First-principles data

Hf4Ir3Cu (I4/mmm, no. 139), Zr atom occupying a Hf lattice site, 25% Zr substitution by HISS → density of states within about 0.4 eV of the Fermi energy 0.379 states/eV per atom
ScAsTe (P4/nmm), neutral Sc interstitial, 24-atom cell by r²SCAN+SOC → density of states within about 0.4 eV of the Fermi energy 0.162 states/eV per atom